Formula; System; Method; Remark; Result
amorphous Ga-Zn oxide (Ga:Zn = 1:5); "O atom (bonded to 1 Ga and 3 Zn; 3.86 Å from the defect) at an O vacancy holding two H (charge 0; as two H on metals; the missing O was bonded to 1 Ga and 3 Zn; nearest metals Zn at 1.6 Å, Ga at 2.0 Å, Zn at 2.2 Å, Zn at 2.3 Å and Ga at 3.3 Å)"; LAK on r2SCAN geometries; "such values missed their lab check; a learned potential made the glass; the sign means little, as η is near 1"; NQCC C_Q for ¹⁷O -2.34 MHz
amorphous Ga2O3; "O atom (bonded to 3 Ga; 3.80 Å from the defect) at interstitial H (charge -1; as H on metal; nearest metals Ga at 1.7 Å, Ga at 1.8 Å, Ga at 2.6 Å, Ga at 2.9 Å and Ga at 3.2 Å)"; r²SCAN; "such values missed their lab check; a learned potential made the glass; usually not the lowest form at this charge; the sign means little, as η is near 1"; "NQCC C_Q for ¹⁷O -5.01 MHz; quadrupole asymmetry parameter η 0.99"
non-crystalline In–Ga–Zn oxide with [In]:[Ga]:[Zn] = 2:3:1; "O atom (bonded to 1 In and 2 Ga; 3.66 Å from the defect) at interstitial H (charge +1; as a hydroxyl; nearest metals Zn at 2.3 Å, Ga at 2.6 Å, In at 2.6 Å, In at 2.7 Å and Ga at 2.9 Å)"; HSE06 on r2SCAN geometries; "such values missed their lab check; a learned potential made the glass"; NQCC C_Q for ¹⁷O 4.96 MHz
a-GaZnO (Ga:Zn = 5:1); "O atom (bonded to 2 Ga and 2 Zn; 3.38 Å from the defect) at interstitial H (charge -1; as a hydroxyl; nearest metals Ga at 2.4 Å, Ga at 2.5 Å, Zn at 2.8 Å, Ga at 2.9 Å and Ga at 3.0 Å)"; HSE06 on r2SCAN geometries; "such values missed their lab check; a learned potential made the glass; metals trap two of the electrons; includes a lasting rearrangement of the glass; the sign means little, as η is near 1"; NQCC C_Q for ¹⁷O 3.28 MHz
non-crystalline In–Ga–Zn oxide with [In]:[Ga]:[Zn] = 1:3:6; O atom (bonded to 2 Ga and 1 Zn at 1.82 to 1.95 Å), defect-free, melt-quenched sample 6; LAK on r2SCAN geometries; "such values missed their lab check; a learned potential made the glass"; NQCC C_Q for ¹⁷O 3.71 MHz
non-crystalline In–Ga–Zn oxide with [In]:[Ga]:[Zn] = 1:4:1; O atom (bonded to 2 In and 1 Zn at 1.91 to 2.19 Å), defect-free, melt-quenched sample 4; LAK on r2SCAN geometries; "such values missed their lab check; a learned potential made the glass"; NQCC C_Q for ¹⁷O 4.91 MHz
a-InZnO (In:Zn = 2:1); O atom (bonded to 3 In and 1 Zn at 1.98 to 2.30 Å) (the higher in coupling of 2 such), defect-free, melt-quenched sample 6; LAK on r2SCAN geometries; "such values missed their lab check; a learned potential made the glass"; NQCC C_Q for ¹⁷O 1.91 MHz
a-GaZnO (Ga:Zn = 2:1); "O atom (bonded to 3 Ga; 3.07 Å from the defect) at an O vacancy (charge +2; the missing O was bonded to 2 Ga and 1 Zn; nearest metals Zn at 2.2 Å, Ga at 2.7 Å, Ga at 3.3 Å, Ga at 3.5 Å and Zn at 3.5 Å)"; LAK on r2SCAN geometries; "such values missed their lab check; a learned potential made the glass"; NQCC C_Q for ¹⁷O 4.70 MHz